Calculated properties

We ran HISS on a substitutional silver dopant in cubic carbon (C) (Fd-3m) (μ_tot(q = 0) = 3 μB, μ_tot(q = -1) = 2 μB) (remark: the spin is unsure; such values missed their lab check) and found that its Franck–Condon relaxation energy in charge state 0 after a vertical transition from charge state -1 is 0.12 eV, its Huang–Rhys factor S for relaxation in charge state 0 from the geometry of charge state -1 is 2.9, its energy of the effective phonon mode at charge 0, 1D configuration coordinate for the 0/-1 transition is 40 meV, its Franck–Condon relaxation energy in charge state -1 after a vertical transition from charge state 0 is 0.13 eV, its Huang–Rhys factor S for relaxation in charge state -1 from the geometry of charge state 0 is 3.0 and its energy of the effective phonon mode at charge -1, 1D configuration coordinate for the 0/-1 transition is 43 meV.

When a Zn atom (bonded to 4 O; 2.98 Å from the defect) at an O vacancy with one H 3.5 Å away (charge -1; as H on metal; the missing O was bonded to 1 In and 3 Zn; the metals nearest to the vacant site are In at 1.6 Å, Zn at 1.9 Å, Zn at 2.6 Å, Zn at 2.6 Å and Zn at 3.0 Å) in amorphous In-Zn mixed oxide with a molar In-to-Zn ratio of 1:5 is calculated with r2SCAN (remark: such values missed their lab check; a learned potential made the glass; metals trap two of the electrons, and in HSE06 such forms are almost never as stable as charge +1; includes a lasting rearrangement of the glass), the electric quadrupole interaction constant C_Q(⁶⁷Zn) is -22.6 MHz and the electric-field-gradient (EFG) asymmetry η is 0.53.

We ran harmonic transition-state theory on r2SCAN+rVV10//rev-vdW-DF2 on the reaction Ti(CH3)2Cp2* → Ti(CH3)Cp2* + CH3* on Si/Ti-terminated C54-TiSi2(131) (axes a < b < c) (remark: the same calculation in rev-vdW-DF2 missed its lab check on barriers; an adsorbate's ring lies on the surface, and has nearly left its metal; the barrier may be too low, as DFT didn't follow the whole path) and found that its log₁₀(k_−1/s⁻¹), reverse step, per site with θ = 1 for each reacting adsorbate, T = 300 °C is 1.7.

When the band of the antisymmetric W-F stretch of F bonded to Ru and W (the higher in wavenumber of 2 such; one mode per cell) at the reacting site after the step WF6 → WF5* + F* on bare Ru(0001) (1.0 nm² cell) is calculated with r2SCAN+rVV10 (remark: the product may have lower forms), the bond length averaged over the stretching bonds is 1.983 Å and the Cartesian spring constant between the bonded atoms along the internuclear axis is 11.6 eV/Å².

We ran binary-encounter-Bethe (BEB) theory on G0W0 levels//ωB97X-D3(BJ) on gaseous Ir(allyl)(CO) (name: (allyl)(carbonyl)iridium) (remark: not checked against measurements) and found that its electron-impact TICS at 8 eV is 0.112 Å², its electron-impact TICS at 10 eV is 1.20 Å², its electron-impact TICS at 12 eV is 2.61 Å², its electron-impact TICS at 15 eV is 4.83 Å², its electron-impact TICS at 20 eV is 8.85 Å² and its electron-impact TICS at 30 eV is 14.4 Å².

When yttrium substituting for hafnium complexed with zirconium substituting for hafnium in monoclinic hafnium oxide (charge -1, atom: Y with 7 O at 2.17 to 2.35 Å, part of the defect) is calculated with HSE06 ΔSCF on r2SCAN geometries (remark: such values missed their lab check, which had only other elements), the Y 3d core-level shift with respect to Y_Hf in the -1 charge state is 0.03 eV.

When the band of the antisymmetric deformation of CH3 bonded to C (mixed with the antisymmetric deformation of CH3 bonded to O; 4 modes per cell) at the reacting site after the step Si-H* + Hf(MeCp)2Me(OMe) → Si-Hf(MeCp)2(OMe)* + CH4 on Si(100)-(2×1), with one H on each dimer atom (1.2 nm² cell) is calculated with PBEsol (remark: the product may have lower forms), the intensity-weighted average harmonic wavenumber is 1425 1/cm.

We ran r2SCAN on Ti substituting for Al at the coincidence interface of Al3Sc(111) with Ti(0001) (one solute atom per 0.87 nm², matched at 1:4 surface cells, rotated by 0°, Ti strained by -1.6% and -1.6%) (remark: not checked against measurements; an idealized interface, with no sites tried inside the Ti) and found that its segregation energy at the most stable site, relative to a substitutional site in bulk Al3Sc (negative = favorable segregation) is -0.05 eV.

We ran RPBE//r2SCAN+rVV10 on the reaction Zn* + 2 F* + N2H4(g) → Zn vacancy + ZnF2(N2H4)(g) at a top Zn atom (originally bonded to 5 F) on ZnF2(110) (1.65 nm² cell) (remark: not checked against measurements) and found that its ΔE_rxn per atom removed (overall reaction) is 1.13 eV.

We ran transition-state theory on PBEsol on a single Fe adatom on Rh(110) (remark: the same calculation in r2SCAN+rVV10 missed its lab check on barriers) and found that its surface-diffusion hop rate per path, lowest-barrier direction, 25 °C is 58000 s⁻¹, its surface-diffusion hop rate per path, lowest-barrier direction, 100 °C is 2e+06 s⁻¹, its surface-diffusion hop rate per path, lowest-barrier direction, 250 °C is 1.1e+08 s⁻¹ and its surface-diffusion hop rate per path, lowest-barrier direction, 400 °C is 1.1e+09 s⁻¹.

We ran r2SCAN on r2SCAN+rVV10 geometries on a slab model of the antipolar orthorhombic Pbca ZrO2 (100) surface (free-standing, 6 cation layers) (Miller indices referred to a 10.1 × 5.3 × 5.1 Å cell, 3 H2O adsorbed per 27 Å² surface cell on each side) (remark: the same calculation in r2SCAN+rVV10 missed its lab check; the bare film is only metastable) and found that its mean H2O uptake energy per molecule, relative to the adsorbate-free film (negative if downhill) is -1.316 eV.

When an O vacancy in amorphous In-Ga-Zn oxide (In:Ga:Zn = 3:2:1) (174-atom sample no. 6) is calculated with r2SCAN + transition-state theory (remark: a learned potential made the glass; not checked against measurements; corrected for the glass's own relaxation), the lg(D / cm² s⁻¹) at 100 °C for q = +2 is -18.4, the lg(D / cm² s⁻¹) at 200 °C for q = +2 is -14.3, the lg(D / cm² s⁻¹) at 300 °C for q = +2 is -11.7 and the lg(D / cm² s⁻¹) at 400 °C for q = +2 is -10.0.

When an In atom (bonded to 5 O at 2.09 to 2.21 Å) in amorphous In-Zn oxide (In:Zn = 1:1) (defect-free, quenched sample 7) is calculated with r2SCAN (remark: such values missed their lab check, which had only other elements; a learned potential made the glass), the ¹¹⁵In NMR quadrupolar coupling parameter C_Q is -194 MHz and the electric-field-gradient (EFG) asymmetry η is 0.43.

We ran r2SCAN on an O atom (bonded to 3 In and 1 Ga at 1.94 to 2.52 Å) in amorphous 2:1:3 indium-gallium-zinc oxide (non-defective cell, melt-quench realization 5) (remark: such values missed their lab check; a learned potential made the glass) and found that its NQCC C_Q for ¹⁷O is 3.22 MHz and its electric-field-gradient (EFG) asymmetry η is 0.48.

We ran a mean-field microkinetic model on optB88-vdW//rev-vdW-DF2 (worse than guessing on published processes) on thermal ALD of CuAl2 on Al/Cu-terminated θ-CuAl2(101) from [Cu(iPr-amd)]2, then AlI3, then H2 (doses: 10 Pa for 2 s then 100 Pa for 10 s then 100 Pa for 10 s, with 5 s purges, iPr-amd: N,N'-diisopropylacetamidinate) (remark: this model missed its lab check; growth from the precursor alone may be false; the precursor already loosens a ligand as it lands; the model has no sink for the precursor's carbon, so any that stays limits growth; saturation is unsure, as dense layers rebuild the surface; no growth of CuAl2, with solid C favoured; that may be false, as this functional puts deposition too far uphill; not yet steady) and found that its net Al loading per cycle at T = 100 °C is 0.00 atoms/nm² and its net Cu loading per cycle at T = 100 °C is 0.0083 atoms/nm².

We ran r2SCAN with a full core hole on an O atom (neighbours Ga at 1.82 Å (which has 4 O), Ga at 1.84 Å (4 O), Ga at 1.99 Å (5 O)) in amorphous Ga-Zn mixed oxide with a molar Ga-to-Zn ratio of 2:1 (quenched sample no. 3, free of defects, convolved with a 1 eV broadening function, energies calibrated on the observed peak of ZnO) (remark: not checked against measurements; a learned potential made the glass) and found that its O K-edge absorption intensity at the top of peak 1 of 3 (as a cross section) is 1.23 Mb, its peak absorption cross section at the oxygen K edge (2nd peak out of 3) is 1.05 Mb and its σ_abs at the 3rd of 3 O K-edge peaks is 0.60 Mb.